First-principles data

Q: What does r2SCAN+U give for Ba$_2$CuMgSb$_2$F$_{14}$ [P$\bar{1}$]?
A: The mean atoms-in-molecules (AIM) basin volume for Ba is 24.7 Å3, the mean atoms-in-molecules (AIM) basin volume for Cu is 9.7 Å3, the mean atoms-in-molecules (AIM) basin volume for Mg is 4.9 Å3, the mean atoms-in-molecules (AIM) basin volume for Sb is 16.1 Å3 and the mean atoms-in-molecules (AIM) basin volume for F is 14.8 Å3.

Q: What does r2SCAN meta-GGA give for Y$_8$GeSi$_3$Se$_4$ [R$\bar{3}$m]?
A: The mean atoms-in-molecules (AIM) basin volume for Y is 16.1 Å3, the mean atoms-in-molecules (AIM) basin volume for Ge is 34.3 Å3, the mean atoms-in-molecules (AIM) basin volume for Si is 34.3 Å3 and the mean atoms-in-molecules (AIM) basin volume for Se is 33.3 Å3.

Task: estimate the r2SCAN meta-GGA result for Nb$_2$Fe$_3$Rh [P6$_3$/mmc].
Answer: mean atoms-in-molecules (AIM) basin volume for Nb 14.9 Å3, mean atoms-in-molecules (AIM) basin volume for Fe 12.5 Å3 and mean atoms-in-molecules (AIM) basin volume for Rh 17.7 Å3

Task: estimate the r2SCAN meta-GGA result for Ni$_2$Rh$_5$Pt [I4/mmm].
Answer: mean atoms-in-molecules (AIM) basin volume for Ni 10.2 Å3, mean atoms-in-molecules (AIM) basin volume for Rh 14.1 Å3 and mean atoms-in-molecules (AIM) basin volume for Pt 16.0 Å3

Task: estimate the r2SCAN meta-GGA result for PrSiAs$_3$ [Pna2$_1$].
Answer: mean atoms-in-molecules (AIM) basin volume for Pr 21.0 Å3, mean atoms-in-molecules (AIM) basin volume for Si 12.3 Å3 and mean atoms-in-molecules (AIM) basin volume for As 28.4 Å3

Q: What does r2SCAN meta-GGA give for V$_5$Cr$_3$ [P4/mmm]?
A: The mean atoms-in-molecules (AIM) basin volume for V is 11.9 Å3 and the mean atoms-in-molecules (AIM) basin volume for Cr is 13.8 Å3.

Task: estimate the r2SCAN meta-GGA result for La$_2$RhPd [Amm2].
Answer: mean atoms-in-molecules (AIM) basin volume for La 22.7 Å3, mean atoms-in-molecules (AIM) basin volume for Rh 26.6 Å3 and mean atoms-in-molecules (AIM) basin volume for Pd 26.2 Å3

Task: estimate the r2SCAN meta-GGA result for Zn5Ga2Al4 [C2/m].
Answer: mean atoms-in-molecules (AIM) basin volume for Zn 17.4 Å3, mean atoms-in-molecules (AIM) basin volume for Ga 18.8 Å3 and mean atoms-in-molecules (AIM) basin volume for Al 15.2 Å3

Task: estimate the r2SCAN meta-GGA result for SrMgPt$_2$In [I$\bar{4}$m2].
Answer: mean atoms-in-molecules (AIM) basin volume for Sr 18.8 Å3, mean atoms-in-molecules (AIM) basin volume for Mg 6.4 Å3, mean atoms-in-molecules (AIM) basin volume for Pt 32.0 Å3 and mean atoms-in-molecules (AIM) basin volume for In 22.1 Å3

Task: estimate the r2SCAN+U result for Ba$_3$MnPu$_2$O$_9$ [P321].
Answer: mean atoms-in-molecules (AIM) basin volume for Ba 23.4 Å3, mean atoms-in-molecules (AIM) basin volume for Mn 8.9 Å3, mean atoms-in-molecules (AIM) basin volume for Pu 14.3 Å3 and mean atoms-in-molecules (AIM) basin volume for O 13.9 Å3

Task: estimate the r2SCAN meta-GGA result for Pd$_2$ScO$_4$ [I4$_1$/a].
Answer: mean atoms-in-molecules (AIM) basin volume for Pd 12.9 Å3, mean atoms-in-molecules (AIM) basin volume for Sc 8.4 Å3 and mean atoms-in-molecules (AIM) basin volume for O 10.4 Å3

Task: estimate the r2SCAN+U result for Li$_2$MnO$_2$F [P$\bar{1}$].
Answer: mean atoms-in-molecules (AIM) basin volume for Li 2.9 Å3, mean atoms-in-molecules (AIM) basin volume for Mn 7.7 Å3, mean atoms-in-molecules (AIM) basin volume for O 12.8 Å3 and mean atoms-in-molecules (AIM) basin volume for F 14.2 Å3

Task: estimate the r2SCAN meta-GGA result for La$_2$CuSi$_2$ [C2/m].
Answer: mean atoms-in-molecules (AIM) basin volume for La 23.8 Å3, mean atoms-in-molecules (AIM) basin volume for Cu 18.3 Å3 and mean atoms-in-molecules (AIM) basin volume for Si 24.6 Å3

Task: estimate the r2SCAN meta-GGA result for YSc$_2$ [Cmcm].
Answer: mean atoms-in-molecules (AIM) basin volume for Y 27.6 Å3 and mean atoms-in-molecules (AIM) basin volume for Sc 26.7 Å3

Task: estimate the r2SCAN+U result for ZnMnRuO$_6$ [P4$_2$nm].
Answer: mean atoms-in-molecules (AIM) basin volume for Zn 8.0 Å3, mean atoms-in-molecules (AIM) basin volume for Mn 6.7 Å3, mean atoms-in-molecules (AIM) basin volume for Ru 9.4 Å3 and mean atoms-in-molecules (AIM) basin volume for O 11.1 Å3

Q: What does r2SCAN+U give for Ca$_2$NiIO$_6$ [P2$_1$/c]?
A: The mean atoms-in-molecules (AIM) basin volume for Ca is 11.5 Å3, the mean atoms-in-molecules (AIM) basin volume for Ni is 8.9 Å3, the mean atoms-in-molecules (AIM) basin volume for I is 10.5 Å3 and the mean atoms-in-molecules (AIM) basin volume for O is 12.9 Å3.